Sn3GeS2Se6 [P3m1] | SevenNet-0+D3(BJ) (machine-learned potential) | lowest ω_opt(Γ) (< 0 if imaginary) 11.79 1/cm
BaVN3 [Cmcm] | r2SCAN | lowest ω_opt(Γ) (< 0 if imaginary) -386.2 1/cm
Na2HfWO6 [R-3] | r2SCAN (remark: doubtful: two programs disagree under PBEsol) | lowest ω_opt(Γ) (< 0 if imaginary) -31.09 1/cm
Al5PAsSb3 [Imm2], at 2 gigapascals | PBEsol | lowest ω_opt(Γ) (< 0 if imaginary) 48.25 1/cm
PtCd5 intermetallic [Cmmm], in the PtAu5 lattice | r2SCAN | lowest ω_opt(Γ) (< 0 if imaginary) 91.16 1/cm
KCsPF6 [P3m1] | SevenNet-0 (machine-learned potential) | lowest ω_opt(Γ) (< 0 if imaginary) -46.52 1/cm
Sc2SbSe [P4/mmm] | PBEsol | lowest ω_opt(Γ) (< 0 if imaginary) 63.71 1/cm | basal-plane ρ_e-ph at 300 K 35.37 μΩ·cm | ρ_c (phonon-limited, 300 K) 28.20 μΩ·cm | electron-phonon coupling constant λ 0.406 | mean free path l_e of conduction electrons at 300 K 5.440 nm
In6GaP2As5 [R3m] | r2SCAN | lowest ω_opt(Γ) (< 0 if imaginary) 27.42 1/cm
WGeSi [P-62m] | PBEsol | lowest ω_opt(Γ) (< 0 if imaginary) 59.68 1/cm
RbRaF6 (rubidium radium fluoride) [Pm-3], -2% [001] uniaxial strain | PBEsol | lowest ω_opt(Γ) (< 0 if imaginary) 67.43 1/cm
Lu2S3 (lutetium sulfide) [Pnma], in the Sb2S3 lattice | HSE06+D3(BJ) | lowest ω_opt(Γ) (< 0 if imaginary) 26.11 1/cm
CaSn2N2 (calcium tin nitride) [R-3m] | LDA | lowest ω_opt(Γ) (< 0 if imaginary) 67.92 1/cm
NaAg2InCl6 (sodium silver indium chloride) [R3], -4.5% isotropic strain within the (0001) plane | r2SCAN | lowest ω_opt(Γ) (< 0 if imaginary) 44.13 1/cm | orientationally averaged electronic relative permittivity ε_r,∞ 3.442 | mean long-wavelength refractive index 1.855
P2Te2S [R-3m] | vdW-DF2 | lowest ω_opt(Γ) (< 0 if imaginary) -128.3 1/cm
HfTiZnGa intermetallic [I-4m2] | PET-OMAD-S (machine-learned potential) | lowest ω_opt(Γ) (< 0 if imaginary) 151.4 1/cm
Ta2Se3 (tantalum selenide) [P2_1/m], -2% isotropic strain within the (010) plane | r2SCAN | lowest ω_opt(Γ) (< 0 if imaginary) 71.11 1/cm